Computed values

reactant complex (RC) for the abstraction RuF5(g) + SiCl3(g) → RuF4(g) + SiCl3F(g), quintet by ωB97X-D3(BJ) -> Ru–F separation for the bond that undergoes scission in the reaction 1.87 Å, MBO of the Ru–F bond that breaks in the reaction 0.73, Si–F distance (bond formed in the reaction) 2.59 Å, Mayer bond order of the new Si–F bond made by the reaction 0.09
RuF5 + N2H4 → Ru(NH2NH)F4 + HF (gas-phase protonolysis) by ωB97X-D3(BJ) -> length of the first reactant's ruthenium–fluorine bond undergoing reaction 1.83 Å, Mayer bond order of the first reactant's reacting ruthenium–fluorine bond 0.89, net charge on the Ru atom in reactant 1 by Hirshfeld partitioning 1.02 e, H–N interatomic distance for the bond undergoing reaction in the second reactant 1.02 Å, Mayer bond order of the reacting H-N bond in the second reactant 0.99
transition state for conversion of RuOF4 and N2H4 into RuO(NH2NH)F3 and HF by homogeneous vapor-phase protonolysis, along the singlet reaction coordinate by ωB97X-D3(BJ) -> breaking Ru–F bond length 2.19 Å, Mayer bond order of the breaking Ru–F bond 0.42, breaking H–N bond length 1.25 Å, Mayer bond order of the breaking H–N bond 0.48, Ru···N separation in the nascent bond 2.03 Å, Mayer bond order between the bond-forming Ru and N atoms 0.91
formation of RuF4 and SiCl3F from RuF5 and SiCl3 via gas-phase abstraction by ωB97X-D3(BJ) -> length of the first reactant's ruthenium–fluorine bond undergoing reaction 1.83 Å, Mayer bond order of the first reactant's reacting ruthenium–fluorine bond 0.89, net charge on the Ru atom in reactant 1 by Hirshfeld partitioning 1.02 e
gaseous RuF3Cl, name: chlorotrifluororuthenium by ωB97X-D3(BJ) (remark: a ground state's spin is unsure) -> distance from the ruthenium centre to a ligand fluorine atom 1.838 Å, Ru–Cl interatomic distance 2.204 Å, smallest Cl–Ru–F valence angle 94 degrees, maximum Cl-Ru-F angle 151 degrees, narrowest F–Ru–F angle 92 degrees, widest F–Ru–F angle 158 degrees
ligand-exchange pathway from RuF5 + BH3 to RuHF4 + BH2F in the gas phase by ωB97X-D3(BJ) -> length of the first reactant's ruthenium–fluorine bond undergoing reaction 1.83 Å, Mayer bond order of the first reactant's reacting ruthenium–fluorine bond 0.89, net charge on the Ru atom in reactant 1 by Hirshfeld partitioning 1.02 e, B–H interatomic distance for the bond undergoing reaction in the second reactant 1.20 Å, Mayer bond order of the reacting B-H bond in the second reactant 0.98, q_Hirshfeld(B) in reactant 2 0.18 e
gaseous RuF, name: ruthenium monofluoride by ωB97X-D3(BJ) -> Ru–F interatomic distance 1.915 Å
gaseous RuF2(NH2)⁺, triplet, cation of: amidodifluororuthenium by ωB97X-D3(BJ) -> distance from the ruthenium centre to a ligand fluorine atom 1.782 Å, Ru–N interatomic distance 1.780 Å, angle between two Ru–F bonds 141 degrees, smallest F–Ru–N valence angle 109 degrees, maximum F-Ru-N angle 110 degrees
the transition state of the gas-phase ligand exchange RuF5 + SiH2Cl2 → RuClF4 + SiH2ClF, quartet path by ωB97X-D3(BJ) -> breaking Ru–F bond length 2.01 Å, Mayer bond order of the breaking Ru–F bond 0.40, breaking Si–Cl bond length 2.43 Å, Mayer bond order of the breaking Si–Cl bond 0.53, Ru···Cl separation in the nascent bond 2.32 Å, Mayer bond order between the bond-forming Ru and Cl atoms 0.79
post-abstraction complex for RuF5 + H → RuF4 + HF (gas phase), quintet by ωB97X-D3(BJ) -> Ru–F separation for the bond that undergoes scission in the reaction 2.44 Å, MBO of the Ru–F bond that breaks in the reaction 0.19, H–F distance (bond formed in the reaction) 0.94 Å, Mayer bond order of the new H–F bond made by the reaction 0.92
ligand-exchange pathway from RuF5 + SiH2Cl2 to RuHF4 + SiHCl2F in the gas phase by ωB97X-D3(BJ) -> length of the first reactant's ruthenium–fluorine bond undergoing reaction 1.83 Å, Mayer bond order of the first reactant's reacting ruthenium–fluorine bond 0.89, net charge on the Ru atom in reactant 1 by Hirshfeld partitioning 1.02 e, Si–H interatomic distance for the bond undergoing reaction in the second reactant 1.47 Å, Mayer bond order of the reacting Si-H bond in the second reactant 0.94, q_Hirshfeld(Si) in reactant 2 0.35 e
gaseous RuF2Cl⁻, quintet, anion of: chlorodifluororuthenium by ωB97X-D3(BJ) -> distance from the ruthenium centre to a ligand fluorine atom 1.998 Å, Ru–Cl interatomic distance 2.371 Å, Cl-Ru-F bond angle 120 degrees, angle between two Ru–F bonds 120 degrees
transition structure for formation of RuHF4 and AlH2F via gas-phase ligand exchange of RuF5 with AlH3, quartet path by ωB97X-D3(BJ) -> breaking Ru–F bond length 1.88 Å, Mayer bond order of the breaking Ru–F bond 0.63, breaking Al–H bond length 1.59 Å, Mayer bond order of the breaking Al–H bond 0.95, Ru···H separation in the nascent bond 3.72 Å, Mayer bond order between the bond-forming Ru and H atoms 0.00
gaseous RuF2(CO)2⁻, doublet, anion of: dicarbonyldifluororuthenium by ωB97X-D3(BJ) -> distance from the ruthenium centre to a ligand fluorine atom 2.002 Å, distance from the ruthenium centre to a ligand carbon atom 1.839 Å, angle between two Ru–C bonds 89 degrees, smallest C–Ru–F valence angle 92 degrees, maximum C-Ru-F angle 178 degrees, angle between two Ru–F bonds 86 degrees
gaseous RuF(CO)4, name: tetracarbonylfluororuthenium by ωB97X-D3(BJ) -> Ru–F interatomic distance 1.984 Å, shortest centre–ligand Ru–C bond distance 1.892 Å, longest Ru–C distance from the central atom to a ligand 1.980 Å, narrowest C–Ru–C angle 92 degrees, widest C–Ru–C angle 165 degrees, smallest C–Ru–F valence angle 87 degrees